Simulation summary

| crystal | case | functional | remark | Bader charge on N in the ground state [e] | Bader charge on N in the core-hole state, including the charge of the hole [e] |
|---|---|---|---|---|---|
| (0001) face of beta-Si3N4 bearing 6.0 NH2 and 6.0 NH species per square nanometre | surface N atom (bonded to 2 H and Si, and to Hf of the adsorbate; donating an H bond to N; level with the adsorbate-free surface's top heavy atom) beside the adsorbed product of the step Hf-N-H* + SiH2I2 → Hf-N-SiH2I* + HI (earlier: HfCl4 binds at N-H and loses Cl as HCl, then NH3 replaces the grafted group's Cl with NH2, releasing HCl (three times)), coverage 0.67 per nm² | r²SCAN on r²SCAN+rVV10 geometries | the product may have lower forms | -1.66 | -1.45 |